Relaxed structures from a DFT study of interstitial Ni at the As core of the Frank partial of vacancy type in GaAs (F-43m)

They can include metastable forms and reference structures, such as a clean host or a free molecule. Learned potentials proposed many of the starting structures, and made any amorphous part.

The defect in the dipole's cell (As308Ga308Ni), relaxed in r2SCAN:
617
Lattice="21.3215 -21.2769 -1.8854 20.0624 21.2769 1.9412 0 0 16.0337" pbc="T T T"
Ga 26.284 -11.032 0.035
As 26.294 -8.576 0.037
Ga 28.543 -7.614 0.01
As 33.077 -7.466 0.034
Ga 7.881 -6.618 0.041
As 28.519 -5.205 0.025
Ga 24.016 -4.542 0.044
As 7.937 -4.15 0.032
Ga 30.564 -3.883 0.037
Ga 10.3 -3.565 0.017
Ga 3.38 -2.95 0.021
As 24.112 -2.108 0.043
Ga 29.552 -1.699 0.036
Ga 26.374 -1.223 0.024
As 3.535 -0.466 0.014
As 37.71 -0.362 0.048
As 19.102 -18.349 0.092
Ga 21.487 -17.585 0.095
As 21.579 -15.122 0.073
Ga 23.935 -14.338 0.062
Ga 16.943 -14.107 0.077
As 23.968 -11.874 0.053
As 17.003 -11.642 0.071
Ga 19.348 -10.955 0.067
Ga 12.432 -10.4 0.075
As 19.386 -8.506 0.065
As 12.452 -7.946 0.086
Ga 21.706 -7.757 0.056
Ga 14.824 -7.409 0.07
Ga 35.28 -6.271 0.052
As 21.718 -5.312 0.057
As 14.87 -4.983 0.09
Ga 17.209 -4.347 0.079
As 35.287 -3.743 0.051
Ga 37.645 -2.858 0.055
As 17.259 -1.93 0.102
Ga 19.568 -1.182 0.073
Ga 12.613 -0.629 0.196
Ga 14.925 2.099 0.247
As 12.582 1.727 0.921
Ga 9.471 7.558 1.792
As 7.352 6.189 1.945
As 14.091 7.641 1.928
As 9.536 10.018 1.88
Ga 11.69 11.321 1.914
Ga 27.451 -14.283 2.037
As 27.471 -11.782 2.043
Ga 29.687 -10.624 2.015
As 29.765 -8.161 2.033
Ga 25.154 -7.761 2.043
Ga 31.9 -6.793 2.042
As 25.159 -5.311 2.044
Ga 27.418 -4.385 2.028
As 31.896 -4.282 2.042
As 4.512 -3.833 2.032
Ga 6.901 -3.157 2.032
Ga 34.061 -2.943 2.048
As 27.738 -1.954 2.031
As 7.151 -0.644 2.021
As 34.063 -0.312 2.04
Ga 4.809 0.317 2.02
Ga 38.958 0.447 2.045
Ga 31.873 0.993 2.03
As 22.986 1.18 2.044
Ga 25.294 1.957 2.032
As 4.965 2.821 2.014
As 32.152 3.476 2.022
Ga 7.373 3.612 2.022
Ga 34.537 4.028 2.024
As 25.295 4.364 2.022
As 18.531 4.52 2.044
Ga 27.641 4.933 2.019
Ga 20.819 5.304 2.027
As 34.648 6.514 2.013
As 27.722 7.367 2.004
As 20.845 7.743 1.994
Ga 30.101 7.871 2.006
Ga 23.159 8.486 1.997
Ga 16.335 8.576 1.966
As 30.125 10.329 1.996
As 23.193 10.929 1.982
As 16.312 11.018 1.951
Ga 25.534 11.617 1.988
Ga 18.618 11.864 1.964
As 25.577 14.065 1.976
As 18.648 14.32 1.954
Ga 20.991 15.107 1.963
As 21.064 17.567 1.954
As 22.674 -18.409 2.103
Ga 17.932 -17.497 2.093
As 25.111 -15.146 2.069
As 18.059 -15.018 2.08
Ga 20.419 -14.282 2.077
As 20.481 -11.82 2.068
As 13.547 -11.338 2.07
Ga 22.814 -11.045 2.057
Ga 15.902 -10.729 2.078
As 22.847 -8.588 2.055
As 15.933 -8.282 2.082
As 8.966 -7.563 2.053
Ga 18.278 -7.635 2.072
Ga 11.32 -6.976 2.071
As 18.312 -5.199 2.08
As 11.336 -4.505 2.084
Ga 20.621 -4.46 2.065
Ga 13.738 -4.13 2.085
As 20.7 -2.022 2.066
As 13.734 -1.734 2.106
Ga 23.004 -1.248 2.05
Ga 16.099 -1.091 2.094
As 16.259 1.302 2.1
Ga 18.52 2.091 2.068
Ga 13.982 5.247 2.131
As 11.562 4.729 2.547
As 12.752 1.481 3.42
As 10.845 6.87 3.672
Ga 12.893 8.265 3.909
As 12.895 10.7 3.927
As 15.156 14.242 3.945
As 17.513 17.594 3.947
As 19.982 20.873 3.936
Ga 26.272 -11.031 4.045
As 26.285 -8.573 4.048
Ga 28.519 -7.581 4.029
As 33.081 -7.477 4.045
As 28.506 -5.183 4.04
Ga 30.562 -3.88 4.044
Ga 3.359 -2.959 4.027
Ga 29.551 -1.697 4.019
Ga 26.379 -1.227 4.045
As 3.492 -0.475 3.993
As 37.709 -0.361 4.047
Ga 1.157 0.394 3.993
As 30.531 0.504 4.04
Ga 35.358 0.509 4.033
As 26.391 1.154 4.05
Ga 15.05 2.102 4.036
As 35.612 3.041 4.032
Ga 3.743 3.653 3.995
As 28.73 4.122 4.044
As 21.911 4.453 4.037
Ga 31.119 4.482 4.038
Ga 24.218 5.196 4.043
Ga 17.428 5.342 4.049
As 31.207 6.94 4.017
Ga 33.572 7.479 4.02
As 24.27 7.625 4.002
As 17.438 7.774 3.99
Ga 26.61 8.281 3.988
Ga 19.734 8.585 4
As 26.643 10.714 3.986
As 19.752 11.032 3.977
Ga 29.017 11.256 3.999
Ga 15.134 11.763 3.954
Ga 22.079 11.799 3.984
As 22.127 14.254 3.972
Ga 24.482 14.973 3.981
Ga 17.475 15.125 3.956
Ga 19.884 18.397 3.953
As 19.099 -18.349 4.101
Ga 21.484 -17.585 4.104
As 21.575 -15.122 4.084
Ga 23.928 -14.338 4.073
Ga 16.943 -14.116 4.084
As 23.96 -11.874 4.064
As 17.005 -11.652 4.077
Ga 19.351 -10.96 4.074
Ga 12.439 -10.399 4.063
As 19.392 -8.512 4.071
As 12.457 -7.948 4.051
Ga 21.711 -7.76 4.062
Ga 14.822 -7.386 4.09
Ga 7.864 -6.635 4.058
Ga 35.282 -6.272 4.059
As 21.727 -5.315 4.064
As 14.855 -4.952 4.101
Ga 24.024 -4.544 4.052
Ga 17.202 -4.339 4.082
As 7.906 -4.165 4.061
As 35.287 -3.744 4.051
Ga 37.645 -2.857 4.062
As 24.117 -2.11 4.054
As 17.266 -1.92 4.073
Ga 19.574 -1.173 4.061
Ga 12.704 -0.815 4.145
Ga 8.24 0.1 4.133
As 19.566 1.258 4.093
Ga 21.862 2.019 4.052
As 8.547 2.607 4.053
As 15.168 4.495 4.089
Ga 10.277 -3.655 4.176
Ga 11.023 3.064 4.259
As 10.346 -1.239 4.809
Ga 28.608 1.832 4.801
Ga 9.544 7.331 5.785
As 9.596 9.877 5.835
As 7.336 6.152 5.903
As 13.992 7.516 5.946
Ga 11.689 11.302 5.928
Ga 27.477 -14.293 6.042
As 27.483 -11.791 6.035
Ga 29.715 -10.665 5.96
As 29.777 -8.187 6.007
Ga 31.897 -6.787 6.04
Ga 27.417 -4.377 6.05
As 31.895 -4.274 6.048
As 4.476 -3.848 6.041
As 27.754 -1.949 6.048
As 34.126 -0.341 6.048
Ga 4.66 0.338 6.019
Ga 31.933 0.873 6.039
Ga 25.216 1.916 6.047
As 4.942 2.823 6
As 32.148 3.414 6.031
Ga 7.364 3.604 6.018
Ga 34.523 4.017 6.034
As 25.336 4.344 6.031
Ga 27.666 5.065 6.027
Ga 20.807 5.292 6.043
As 34.647 6.505 6.026
As 27.706 7.462 6.013
As 20.856 7.733 6.001
Ga 30.103 7.887 6.016
Ga 16.249 8.51 5.984
Ga 23.168 8.483 6.005
As 30.132 10.339 6.008
As 23.19 10.923 5.991
As 16.285 10.972 5.965
Ga 25.534 11.588 5.997
Ga 18.595 11.839 5.977
As 25.566 14.04 5.99
As 18.632 14.302 5.965
Ga 20.975 15.094 5.972
As 21.048 17.556 5.963
As 22.677 -18.407 6.111
Ga 17.931 -17.496 6.103
As 25.125 -15.142 6.072
As 18.057 -15.017 6.092
Ga 20.417 -14.282 6.088
As 20.479 -11.819 6.08
As 13.541 -11.325 6.078
Ga 22.812 -11.043 6.07
Ga 15.903 -10.741 6.081
As 22.846 -8.586 6.068
As 15.938 -8.299 6.078
Ga 25.153 -7.759 6.055
As 8.976 -7.57 6.063
Ga 18.28 -7.642 6.075
Ga 11.364 -7.096 6.079
As 25.16 -5.309 6.058
As 18.312 -5.209 6.075
As 11.415 -4.668 6.091
Ga 20.62 -4.467 6.067
Ga 13.755 -4.036 6.101
Ga 6.846 -3.167 6.063
Ga 34.076 -2.956 6.056
As 20.686 -2.032 6.065
As 13.867 -1.593 6.14
Ga 22.99 -1.258 6.057
Ga 16.213 -1.049 6.086
As 6.92 -0.636 6.069
Ga 38.949 0.447 6.055
As 22.935 1.169 6.06
As 16.071 1.354 6.133
Ga 18.397 2.102 6.082
As 18.508 4.529 6.07
Ga 13.912 5.07 6.083
As 12.079 3.464 6.413
As 10.368 -1.191 7.345
Ga 28.611 1.833 7.275
As 10.685 6.875 7.847
Ga 12.827 8.189 7.944
As 12.876 10.651 7.941
As 19.978 20.875 7.947
Ga 26.286 -11.034 8.048
Ga 28.544 -7.614 8.028
As 28.519 -5.206 8.043
Ga 10.291 -3.621 7.998
Ga 3.359 -2.955 8.046
Ga 26.374 -1.223 8.043
As 3.465 -0.469 8.033
Ga 8.305 0.207 7.963
Ga 1.138 0.397 8.021
As 30.532 0.503 8.039
As 26.397 1.157 8.038
As 35.612 3.039 8.04
Ga 3.75 3.659 7.999
As 28.731 4.127 8.015
As 21.913 4.448 8.046
Ga 31.121 4.483 8.02
Ga 24.219 5.192 8.02
As 31.208 6.941 8.02
Ga 33.571 7.489 8.025
As 24.265 7.622 8.016
As 17.446 7.774 7.986
Ga 26.606 8.276 8.035
Ga 19.74 8.581 7.994
As 26.639 10.709 8.013
As 19.751 11.027 7.983
Ga 29.012 11.252 8.012
Ga 15.113 11.746 7.962
Ga 22.076 11.792 7.992
As 15.147 14.233 7.955
As 22.116 14.246 7.982
Ga 24.466 14.961 7.987
Ga 17.468 15.119 7.966
As 17.507 17.591 7.957
Ga 19.88 18.397 7.965
As 19.101 -18.348 8.109
Ga 21.486 -17.582 8.112
As 21.579 -15.12 8.091
Ga 23.934 -14.336 8.078
Ga 16.945 -14.108 8.096
As 23.969 -11.873 8.069
As 17.005 -11.644 8.09
Ga 19.35 -10.956 8.084
Ga 12.436 -10.411 8.093
As 26.295 -8.578 8.053
As 19.389 -8.507 8.082
As 12.46 -7.959 8.101
Ga 21.708 -7.758 8.073
As 33.074 -7.462 8.052
Ga 14.828 -7.406 8.075
Ga 7.873 -6.628 8.064
Ga 35.279 -6.269 8.071
As 21.72 -5.313 8.074
As 14.874 -4.977 8.07
Ga 24.018 -4.543 8.062
Ga 17.216 -4.351 8.078
As 7.922 -4.157 8.057
Ga 30.564 -3.883 8.055
As 35.285 -3.742 8.069
Ga 37.643 -2.857 8.074
As 24.113 -2.109 8.061
As 17.288 -1.933 8.081
Ga 29.552 -1.699 8.051
Ga 19.589 -1.182 8.079
Ga 12.694 -0.614 8.081
As 37.709 -0.361 8.067
Ga 35.359 0.508 8.063
As 19.549 1.249 8.07
Ga 21.85 2.015 8.068
As 8.557 2.837 8.056
As 15.12 4.51 8.122
Ga 17.391 5.346 8.078
Ga 14.95 2.108 8.21
Ga 10.67 4.384 8.171
As 12.561 1.762 8.709
Ga 9.458 7.577 9.812
As 14.087 7.633 9.949
As 9.53 10.032 9.898
Ga 11.687 11.327 9.933
Ga 29.686 -10.623 10.04
Ga 27.418 -4.386 10.047
As 7.081 -0.605 10.005
Ga 4.75 0.336 10.007
Ga 31.874 0.992 10.048
As 4.938 2.834 10.019
As 32.153 3.476 10.039
Ga 7.332 3.658 10.025
Ga 34.539 4.027 10.042
As 25.296 4.363 10.043
Ga 27.643 4.932 10.039
Ga 20.815 5.297 10.05
As 7.335 6.216 9.951
As 34.65 6.513 10.031
As 27.722 7.365 10.024
As 20.838 7.735 10.013
Ga 30.101 7.869 10.026
Ga 23.155 8.48 10.017
Ga 16.331 8.568 9.985
As 30.127 10.326 10.018
As 23.188 10.923 10.001
As 16.308 11.011 9.972
Ga 25.529 11.61 10.006
Ga 18.614 11.857 9.985
As 25.57 14.057 9.995
As 18.642 14.313 9.975
Ga 20.983 15.101 9.985
As 21.049 17.56 9.976
As 22.673 -18.407 10.121
Ga 17.934 -17.496 10.112
As 25.11 -15.141 10.088
As 18.061 -15.018 10.1
Ga 20.422 -14.282 10.097
Ga 27.446 -14.275 10.061
As 20.482 -11.819 10.088
As 27.469 -11.777 10.062
As 13.55 -11.339 10.09
Ga 22.816 -11.046 10.077
Ga 15.903 -10.724 10.093
As 22.847 -8.588 10.074
As 15.933 -8.275 10.094
As 29.764 -8.16 10.053
Ga 25.155 -7.764 10.061
Ga 18.279 -7.633 10.087
As 8.979 -7.548 10.072
Ga 11.336 -6.971 10.076
Ga 31.899 -6.79 10.061
As 25.159 -5.314 10.063
As 18.308 -5.196 10.091
As 11.359 -4.495 10.078
Ga 20.619 -4.46 10.08
As 31.895 -4.28 10.061
Ga 13.76 -4.126 10.065
As 4.519 -3.826 10.05
Ga 6.905 -3.126 10.054
Ga 34.06 -2.941 10.066
As 20.7 -2.023 10.083
As 27.737 -1.955 10.05
As 13.796 -1.72 10.058
Ga 23.004 -1.25 10.069
Ga 16.155 -1.121 10.076
As 34.065 -0.311 10.059
Ga 38.952 0.448 10.07
As 22.986 1.178 10.067
As 16.203 1.276 10.109
Ga 25.294 1.956 10.053
Ga 18.486 2.084 10.097
As 18.522 4.509 10.065
Ga 13.968 5.238 10.133
As 11.548 4.736 10.551
As 10.48 -0.496 10.942
As 12.408 1.331 11.279
As 10.836 6.876 11.684
Ga 12.889 8.266 11.928
As 12.892 10.7 11.944
Ga 28.519 -7.582 12.05
Ga 3.369 -2.95 12.046
Ga 29.551 -1.697 12.036
As 3.509 -0.466 12.019
Ga 8.291 0.226 12.046
Ga 1.167 0.395 12.018
Ga 3.739 3.658 12.017
As 31.209 6.939 12.035
Ga 33.575 7.478 12.038
As 24.271 7.627 12.02
As 17.411 7.729 12.008
Ga 26.612 8.286 12.007
Ga 19.714 8.559 12.018
As 26.649 10.722 12.004
As 19.744 11.014 11.995
Ga 29.023 11.265 12.019
Ga 15.132 11.762 11.973
Ga 22.074 11.792 12.002
As 15.154 14.24 11.963
As 22.129 14.25 11.992
Ga 24.485 14.979 12.001
Ga 17.472 15.123 11.976
As 17.509 17.593 11.967
Ga 19.879 18.397 11.976
As 19.971 20.875 11.967
As 19.104 -18.348 12.12
Ga 21.49 -17.586 12.126
As 21.578 -15.123 12.105
Ga 23.932 -14.34 12.097
Ga 16.943 -14.112 12.101
As 23.961 -11.875 12.084
As 17.004 -11.648 12.094
Ga 19.35 -10.956 12.092
Ga 26.273 -11.033 12.068
Ga 12.442 -10.391 12.079
As 26.285 -8.575 12.068
As 19.388 -8.507 12.09
As 12.459 -7.938 12.065
Ga 21.709 -7.759 12.08
As 33.081 -7.477 12.063
Ga 14.822 -7.374 12.101
Ga 7.924 -6.557 12.075
Ga 35.281 -6.272 12.077
As 21.721 -5.314 12.082
As 28.506 -5.183 12.059
As 14.847 -4.936 12.114
Ga 24.021 -4.545 12.07
Ga 17.198 -4.344 12.098
As 8.013 -4.05 12.071
Ga 30.562 -3.88 12.062
As 35.286 -3.743 12.068
Ga 37.644 -2.856 12.081
As 24.113 -2.112 12.074
As 17.267 -1.924 12.093
Ga 19.574 -1.18 12.082
Ga 26.376 -1.229 12.064
As 37.709 -0.36 12.071
As 30.533 0.502 12.057
Ga 35.359 0.51 12.055
As 26.396 1.152 12.065
As 19.549 1.252 12.112
Ga 14.992 1.98 12.082
Ga 21.852 2.018 12.068
As 8.463 2.724 12.068
As 35.614 3.042 12.05
As 28.733 4.121 12.062
As 15.081 4.4 12.101
As 21.909 4.451 12.058
Ga 31.121 4.481 12.056
Ga 24.217 5.197 12.063
Ga 17.374 5.28 12.061
Ga 10.421 -3.477 12.157
Ga 12.76 -1.059 12.182
Ga 10.928 3.121 12.284
Ga 28.611 1.831 12.818
Ni 10.465 -1.244 12.999
Ga 9.552 7.324 13.82
As 7.331 6.176 13.935
As 9.599 9.872 13.855
Ga 11.688 11.302 13.947
Ga 29.718 -10.669 13.982
As 29.778 -8.191 14.025
Ga 4.752 0.332 14.021
As 4.941 2.828 14.022
As 32.15 3.413 14.048
As 25.338 4.345 14.047
Ga 27.669 5.067 14.043
As 34.648 6.506 14.044
As 13.989 7.499 13.955
As 27.71 7.464 14.03
As 20.856 7.735 14.018
Ga 30.106 7.89 14.033
Ga 16.242 8.5 14.001
Ga 23.172 8.495 14.021
As 30.136 10.344 14.024
As 23.208 10.942 14.007
As 16.285 10.965 13.98
Ga 25.558 11.623 14.013
Ga 18.594 11.836 13.993
As 25.614 14.089 14.005
As 18.636 14.3 13.981
Ga 20.979 15.097 13.99
As 21.055 17.56 13.98
As 22.687 -18.408 14.134
Ga 17.932 -17.495 14.12
As 25.131 -15.147 14.096
As 18.057 -15.016 14.108
Ga 20.417 -14.281 14.105
Ga 27.482 -14.293 14.079
As 20.478 -11.818 14.097
As 27.484 -11.791 14.062
As 13.539 -11.318 14.096
Ga 22.811 -11.043 14.088
Ga 15.9 -10.734 14.097
As 22.845 -8.585 14.085
As 15.931 -8.29 14.096
Ga 25.152 -7.759 14.073
As 8.993 -7.55 14.076
Ga 18.275 -7.637 14.095
Ga 11.376 -7.056 14.088
Ga 31.898 -6.789 14.058
As 25.158 -5.309 14.075
As 18.302 -5.203 14.099
As 11.418 -4.626 14.115
Ga 20.613 -4.467 14.086
Ga 27.416 -4.377 14.067
As 31.896 -4.276 14.066
As 4.517 -3.822 14.05
Ga 6.898 -3.117 14.069
Ga 34.076 -2.957 14.073
As 20.675 -2.032 14.092
As 27.753 -1.949 14.065
Ga 22.983 -1.26 14.077
Ga 16.203 -1.083 14.115
As 7.059 -0.599 14.058
As 34.125 -0.342 14.067
Ga 38.96 0.447 14.077
Ga 31.934 0.872 14.057
As 22.939 1.167 14.069
Ga 25.219 1.915 14.058
Ga 18.376 2.094 14.098
Ga 7.337 3.644 14.07
Ga 34.524 4.018 14.053
As 18.484 4.52 14.087
Ga 13.855 5.049 14.1
Ga 20.793 5.291 14.057
Ga 13.762 -4.059 14.152
As 16.034 1.319 14.187
As 13.854 -1.617 14.263
As 12.082 3.396 14.397
Ga 28.611 1.833 15.291
As 10.402 -1.203 15.375
As 10.704 6.837 15.87
Ga 8.427 0.17 16.029
Ga 1.185 0.393 16.037
Ga 3.761 3.651 16.028
As 28.732 4.127 16.03
Ga 31.122 4.483 16.036
Ga 24.219 5.197 16.031
As 31.209 6.942 16.035
Ga 33.57 7.494 16.042
As 24.269 7.628 16.03
As 17.444 7.77 16.001
Ga 12.826 8.179 15.956
Ga 26.61 8.285 16.049
Ga 19.739 8.583 16.011
As 12.878 10.645 15.954
As 26.646 10.72 16.028
As 19.757 11.031 15.998
Ga 29.018 11.267 16.023
Ga 15.113 11.745 15.975
Ga 22.084 11.803 16.007
As 15.149 14.232 15.97
As 22.134 14.258 15.995
Ga 24.487 14.985 16.001
Ga 17.47 15.121 15.981
As 17.512 17.593 15.973
Ga 19.887 18.399 15.981
As 19.995 20.877 15.972
As 30.531 0.503 16.056
Ga 35.359 0.508 16.079
As 19.559 1.25 16.074
As 26.397 1.157 16.052
Ga 21.857 2.016 16.072
As 8.575 2.823 16.071
As 35.613 3.039 16.057
As 15.094 4.501 16.134
As 21.912 4.451 16.055
Ga 17.368 5.339 16.099
Ga 10.7 4.321 16.18
